Calculated properties

Crystal, Space group, Case, Method, Remark, Result
B2 ScCu, Pm-3m, "(001) top surface, current along [100], single crystal with fully diffuse surfaces", r2SCAN + a Boltzmann size-effect model, not checked against measurements; its bulk resistivity comes from a calculation that missed its lab check, electrical resistivity as a 5 nm thin film at 295 K 27.7 μΩ cm; electrical resistivity as a 10 nm thin film at 295 K 25.2 μΩ cm; electrical resistivity as a 20 nm thin film at 295 K 23.8 μΩ cm
orthorhombic YPd, "Cmcm, no. 63", "(011) single crystal, in-plane transport perpendicular to [100], fully diffuse surface scattering (p = 0)", r2SCAN + a Boltzmann size-effect model, not checked against measurements; its bulk resistivity comes from a calculation that missed its lab check, electrical resistivity as a 5 nm thin film at 295 K 52.8 μΩ cm; electrical resistivity as a 10 nm thin film at 295 K 38.5 μΩ cm; electrical resistivity as a 20 nm thin film at 295 K 31.1 μΩ cm
face-centered cubic Li, -, "no grain boundaries, completely diffuse surface scattering, orientation average", RPBE + a Boltzmann size-effect model, -, electrical resistivity as a 5 nm thin film at 295 K 18.5 μΩ cm; electrical resistivity as a 10 nm thin film at 295 K 13.9 μΩ cm; electrical resistivity as a 20 nm thin film at 295 K 11.4 μΩ cm; electrical resistivity as a 50 nm thin film at 295 K 9.95 μΩ cm
Heusler Cu2ZrAl, Fm-3m, "(001) top surface, current along [110], single crystal with fully diffuse surfaces", r2SCAN + a Boltzmann size-effect model, not checked against measurements; its bulk resistivity comes from a calculation that missed its lab check, electrical resistivity as a 5 nm thin film at 295 K 25.8 μΩ cm; electrical resistivity as a 10 nm thin film at 295 K 21.5 μΩ cm; electrical resistivity as a 20 nm thin film at 295 K 19.1 μΩ cm